slab model of the orthorhombic Pca21 ZrO₂ (101) surface (free-standing, 8 cation layers), polar axis along c, 2 H₂O adsorbed on each surface per 37 Å² cell by r²SCAN+rVV10 (remark: not checked against measurements; it may have no barrier to the lower form; only metastable) -> mean bond length ⟨d⟩ between OH and its 2 cation neighbours on the face with negative bound charge 2.23 angstrom, mean Bader charge on OH bonded to 2 cations at the negative polar face -0.72 e, mean M–(μ_1-H₂O) distance on the P− side 2.27 angstrom, avg. Bader partial charge of H₂O (bound to 1 cation, negative polar surface) 0.03 e
slab model of the orthorhombic Pca21 Hf₀.₅Zr₀.₅O₂ (111) surface (free-standing, 8 cation layers), P_s along c, interleaved Hf and Zr atomic layers, each surface carrying 4 H₂O and the positive one donating 1 H⁺ to the negative one, counts per 45 Å² cell by r²SCAN+rVV10 (remark: not checked against measurements) -> mean bond distance to the cations for 2-coordinate OH on the positively polarised face 2.27 angstrom, Bader charge averaged over OH species bonded to 2 cations at the surface with positive bound charge -0.70 e, mean bond distance to the cations for 3-coordinate OH on the positively polarised face 2.27 angstrom, Bader charge averaged over OH species bonded to 3 cations at the surface with positive bound charge -0.68 e, average length of the bond from H₂O to its 1 coordinating metal ion at the positive polar termination 2.35 angstrom, mean Bader charge on H₂O bonded to 1 cation at the positive polar face 0.01 e